Calculated properties

1. TiMn2Co6As6 (R-3): r²SCAN average volume per atom 14.8 A^3/atom
2. Al3As3BN (P1, No. 1): GGA-PBEsol (remark: doubtful: it relaxed to a cell whose proportions differ from the given one's by over 8%) average volume per atom 17.2 A^3/atom
3. ordered CsAg2Br0.5Cl2.5 (Amm2, No. 38): GGA-PBEsol average volume per atom 29.9 A^3/atom
4. hafnium gold zinc carbide (Hf4AuZnC2) (P-6m2, No. 187): r²SCAN average volume per atom 16.3 A^3/atom
5. CaCu4Zn2 intermetallic (I4/mmm, No. 139): GGA-PBEsol average volume per atom 14.4 A^3/atom
6. CdSn3At8 (Pm): rVV10 average volume per atom 42.7 A^3/atom
7. LaY2In3 (P4/mmm): PET-OMat-S (machine-learned potential) average volume per atom 28.0 A^3/atom
8. ordered Zr1.5Ti0.5Ta3Si4 (P1, No. 1): HSE12s average volume per atom 16.1 A^3/atom